Compound	Symmetry	System	Functional	Remark	Result
Sc2PbSnO6	R3	+3% equibiaxial strain in (0001)	SevenNet-l3i5 (machine-learned potential)	-	frequency of the lowest Γ-point optical mode (negative values denote imaginary frequencies) 68.60 cm^-1
Ti4NbCo	P4/mmm	+2.25% shear, axes [001] and [100]	r²SCAN	-	frequency of the lowest Γ-point optical mode (negative values denote imaginary frequencies) 91.31 cm^-1
InP	-	+1% equibiaxial strain in (110)	Vashishta (force field)	-	frequency of the lowest Γ-point optical mode (negative values denote imaginary frequencies) 309.1 cm^-1
Ba2ScLiO4	P4/mmm	-	r2SCAN+D3(BJ)-ATM	-	frequency of the lowest Γ-point optical mode (negative values denote imaginary frequencies) 74.34 cm^-1; ε∞ (isotropic average) 3.944; polarization-averaged long-wavelength refractive index 1.986; signed birefringence (nε − nω) -0.113
Ga3AlP2Sb2	P3m1	-	GGA-PBEsol	-	frequency of the lowest Γ-point optical mode (negative values denote imaginary frequencies) 35.32 cm^-1
ScNb2Mg	P4/mmm	-	PET-OMat-S (machine-learned potential)	-	frequency of the lowest Γ-point optical mode (negative values denote imaginary frequencies) 152.3 cm^-1
rhombohedral Ca3SiO5	R3m	-3.6% equibiaxial strain in (10-10)	r²SCAN	-	frequency of the lowest Γ-point optical mode (negative values denote imaginary frequencies) 12.53 cm^-1
GaAl3N3As	Pm	-	PET-OMat-S (machine-learned potential)	-	frequency of the lowest Γ-point optical mode (negative values denote imaginary frequencies) 109.7 cm^-1
GaScIn2N4	I4/mmm	at 8 GPa	GGA-PBEsol	-	frequency of the lowest Γ-point optical mode (negative values denote imaginary frequencies) -84.37 cm^-1
TaV2N	C2/m	-	MACE-MPA-0 (machine-learned potential)	-	frequency of the lowest Γ-point optical mode (negative values denote imaginary frequencies) 94.94 cm^-1
Pb4SSe2Te	P4/mmm	-1% equibiaxial strain in (001)	r²SCAN	-	frequency of the lowest Γ-point optical mode (negative values denote imaginary frequencies) -57.40 cm^-1
CaBi2S4	R-3m	-	rVV10	-	frequency of the lowest Γ-point optical mode (negative values denote imaginary frequencies) 30.89 cm^-1
CsNa2Bi	Pmmn	-	optB88-vdW	-	frequency of the lowest Γ-point optical mode (negative values denote imaginary frequencies) 42.00 cm^-1
SrCa2LaRh	P4/mmm	-	HSE	-	frequency of the lowest Γ-point optical mode (negative values denote imaginary frequencies) 46.39 cm^-1
Al2S3	C2/m	-3% equibiaxial strain in (001)	rVV10	-	frequency of the lowest Γ-point optical mode (negative values denote imaginary frequencies) 52.28 cm^-1
Sr2AlNbO6	I4/m	-2.4% uniaxial strain along [110]	r²SCAN	doubtful	frequency of the lowest Γ-point optical mode (negative values denote imaginary frequencies) -38.73 cm^-1; ε∞ (isotropic average) 4.235; polarization-averaged long-wavelength refractive index 2.058